Computed values

r2SCAN run on H at the Σ17 (410)[001] symmetric tilt grain boundary in fcc Cu, interstitial, 1.26 solute atoms per nm² finished: d_min(H-Cu) = 1.77 Å, QTAIM (Bader) atomic charge of the H solute = -0.29 e, expansion normal to the boundary relative to the clean boundary = 0.03 Å